Calculated properties

[r2SCAN] SnRh₄Sc₆ (space group P6̄m2, hexagonal): mean absorption cross section per unit volume of a small sphere in water at wavelengths from 700 to 1350 nm = 6.3 μm² per μm³, mean absorption cross section per unit volume of a small sphere in water at wavelengths from 400 to 700 nm = 12.3 μm² per μm³
[r2SCAN] BeRu₂Zr (space group Fm3̄m, cubic), wavelength: 633, thickness: 10: mean absorption cross section per unit volume of a small sphere in water at wavelengths from 700 to 1350 nm = 3.6 μm² per μm³, average interband ε2 from 800 to 2500 nm = 62.4
[PBEsol] PtGaAl (space group F-43m), wavelength: 633, thickness: 10: mean absorption cross section per unit volume of a small sphere in water at wavelengths from 700 to 1350 nm = 1.6 μm² per μm³, average interband ε2 from 800 to 2500 nm = 21.8
[r2SCAN] Rh₂Ba₂I (space group P6₃/mmc, hexagonal): mean absorption cross section per unit volume of a small sphere in water at wavelengths from 700 to 1350 nm = 3.9 μm² per μm³, mean absorption cross section per unit volume of a small sphere in water at wavelengths from 400 to 700 nm = 16.6 μm² per μm³
[r2SCAN] PdV₄Nb₃ (space group Im3̄m, cubic), wavelength: 633, thickness: 10: mean absorption cross section per unit volume of a small sphere in water at wavelengths from 700 to 1350 nm = 2.6 μm² per μm³, average interband ε2 from 800 to 2500 nm = 78.8
[r2SCAN+rVV10] CdSb₇As (space group Cm, monoclinic), wavelength: 633, thickness: 10: mean absorption cross section per unit volume of a small sphere in water at wavelengths from 700 to 1350 nm = 2.3 μm² per μm³, average interband ε2 from 800 to 2500 nm = 46.0
[r2SCAN] YNiAl2 (space group Cmcm): mean absorption cross section per unit volume of a small sphere in water at wavelengths from 700 to 1350 nm = 4.9 μm² per μm³, mean absorption cross section per unit volume of a small sphere in water at wavelengths from 400 to 700 nm = 18.1 μm² per μm³
[r2SCAN] RuRe₂WNb₄ (space group I4/mmm, tetragonal): mean absorption cross section per unit volume of a small sphere in water at wavelengths from 700 to 1350 nm = 2.5 μm² per μm³, mean absorption cross section per unit volume of a small sphere in water at wavelengths from 400 to 700 nm = 9.3 μm² per μm³
[r2SCAN+rVV10] SnSc₃B (space group Pm3̄m, cubic): mean absorption cross section per unit volume of a small sphere in water at wavelengths from 700 to 1350 nm = 3.8 μm² per μm³, mean absorption cross section per unit volume of a small sphere in water at wavelengths from 400 to 700 nm = 11.7 μm² per μm³
[r2SCAN] Au₂Sb₄Te₃ (space group P3̄m1, trigonal): mean absorption cross section per unit volume of a small sphere in water at wavelengths from 700 to 1350 nm = 1.3 μm² per μm³, mean absorption cross section per unit volume of a small sphere in water at wavelengths from 400 to 700 nm = 5.6 μm² per μm³
[r2SCAN] BaPd2Ge2 (space group I4/mmm): mean absorption cross section per unit volume of a small sphere in water at wavelengths from 700 to 1350 nm = 7.6 μm² per μm³, mean absorption cross section per unit volume of a small sphere in water at wavelengths from 400 to 700 nm = 30.8 μm² per μm³
[PBEsol] PdV₂ (space group P4/nmm, tetragonal), wavelength: 633, thickness: 10: mean absorption cross section per unit volume of a small sphere in water at wavelengths from 700 to 1350 nm = 3.1 μm² per μm³, average interband ε2 from 800 to 2500 nm = 55.8
[r2SCAN] Os₆Sc₂C (space group Fm3̄m, cubic), wavelength: 633, thickness: 10: mean absorption cross section per unit volume of a small sphere in water at wavelengths from 700 to 1350 nm = 3.8 μm² per μm³, average interband ε2 from 800 to 2500 nm = 59.5
[r2SCAN] Re₂WTi (space group Fm3̄m, cubic): mean absorption cross section per unit volume of a small sphere in water at wavelengths from 700 to 1350 nm = 2.2 μm² per μm³, mean absorption cross section per unit volume of a small sphere in water at wavelengths from 400 to 700 nm = 9.7 μm² per μm³
[r2SCAN] In₇Ir₂Ca (space group I4/mmm, tetragonal): mean absorption cross section per unit volume of a small sphere in water at wavelengths from 700 to 1350 nm = 5.1 μm² per μm³, mean absorption cross section per unit volume of a small sphere in water at wavelengths from 400 to 700 nm = 19.8 μm² per μm³
[r2SCAN] NiAs-type SnIr: mean absorption cross section per unit volume of a small sphere in water at wavelengths from 700 to 1350 nm = 6.6 μm² per μm³, mean absorption cross section per unit volume of a small sphere in water at wavelengths from 400 to 700 nm = 19.7 μm² per μm³
[r2SCAN+rVV10] PdRhNb₆ (space group Pm3̄, cubic): mean absorption cross section per unit volume of a small sphere in water at wavelengths from 700 to 1350 nm = 2.7 μm² per μm³, mean absorption cross section per unit volume of a small sphere in water at wavelengths from 400 to 700 nm = 9.4 μm² per μm³
[r2SCAN] Na3RhSi (space group P4/mmm): mean absorption cross section per unit volume of a small sphere in water at wavelengths from 700 to 1350 nm = 11.3 μm² per μm³, mean absorption cross section per unit volume of a small sphere in water at wavelengths from 400 to 700 nm = 49.5 μm² per μm³
[r2SCAN] NiLiSb (space group F4̄3m, cubic): mean absorption cross section per unit volume of a small sphere in water at wavelengths from 700 to 1350 nm = 5.0 μm² per μm³, mean absorption cross section per unit volume of a small sphere in water at wavelengths from 400 to 700 nm = 39.4 μm² per μm³
[r2SCAN] Rh₅RuSc₂C (space group I4mm, tetragonal): mean absorption cross section per unit volume of a small sphere in water at wavelengths from 700 to 1350 nm = 5.4 μm² per μm³, mean absorption cross section per unit volume of a small sphere in water at wavelengths from 400 to 700 nm = 12.3 μm² per μm³
[r2SCAN] Sn₂NiBa (space group Cmcm, orthorhombic): mean absorption cross section per unit volume of a small sphere in water at wavelengths from 700 to 1350 nm = 9.5 μm² per μm³, mean absorption cross section per unit volume of a small sphere in water at wavelengths from 400 to 700 nm = 17.5 μm² per μm³
[r2SCAN] Tc₂MoTi (space group Fm3̄m, cubic): mean absorption cross section per unit volume of a small sphere in water at wavelengths from 700 to 1350 nm = 2.2 μm² per μm³, mean absorption cross section per unit volume of a small sphere in water at wavelengths from 400 to 700 nm = 7.3 μm² per μm³
[r2SCAN] Y2Al (space group Pnma): mean absorption cross section per unit volume of a small sphere in water at wavelengths from 700 to 1350 nm = 5.6 μm² per μm³, mean absorption cross section per unit volume of a small sphere in water at wavelengths from 400 to 700 nm = 17.8 μm² per μm³
[r2SCAN] GaPdZr (space group P6̄2m, hexagonal): mean absorption cross section per unit volume of a small sphere in water at wavelengths from 700 to 1350 nm = 3.6 μm² per μm³, mean absorption cross section per unit volume of a small sphere in water at wavelengths from 400 to 700 nm = 12.0 μm² per μm³